First-principles data

| crystal | space group | system | method | lowest zone-center optical phonon frequency (negative if imaginary) [1/cm] |
|---|---|---|---|---|
| InAl3Sb4 | P3m1 | +3% biaxial strain in the (11-20) plane, other dimensions held | DFT (r2SCAN) | 36.56 |
| AuGaNi2 | No. 225 | - | GAM | 160.7 |